r2SCAN predicts that a Ca dopant on a Cu site (CaCu) in stannite-type Cu$_2$CdSnS$_4$ (12.5% Ca doping) has an a of 5.648 Å, a c-axis lattice parameter of 11.12 Å, a doped-site bond distance d$_{avg}$, averaged over the 4 nearest neighbours of 2.664 Å and a volume change per atom of 4.583 %.

HSE06 gives the (11-20) surface of Co2AgCu [R3m] (3.9 Å film) a calculated bandgap energy of 0.00 eV.

PBEsol predicts that a neutral vacant In site (VIn) (next to 12 Sr) in Sr$_7$In$_3$O$_2$ [P2/m] (supercell size: 24 atoms) has a mean density of states in a window of roughly ±0.4 eV centred on E$_F$ of 0.400 states/eV per atom.

LDA predicts that Ti$_3$Mo$_2$Ni [P4/mmm] (remark: doubtful: it includes the strain energy of another functional's geometry) has a formation energy of -0.20 eV per atom.

PBEsol gives the YbAu$_3$(100) surface [Pmmn] (film thickness 9.9 Å) (remark: doubtful) a mean density of states in a window of roughly ±0.2 eV centred on E$_F$ of 2.861 states/eV per atom.

PBEsol gives the TiAl$_6$(100) surface [C2/m] (film thickness 14.2 Å) a mean density of states in a window of roughly ±0.2 eV centred on E$_F$ of 0.575 states/eV per atom.

r²SCAN+D3(BJ)-ATM gives a Te dopant on a Se site (TeSe) in a sheet of Ta$_2$BSe$_2$ (substituted fraction x = 1/14) (remark: doubtful) a workfunction of 5.28 eV.

PBEsol predicts that TaNiPt [Pmmn] has a mean density of states in a window of roughly ±0.4 eV centred on E$_F$ of 0.638 states/eV per atom.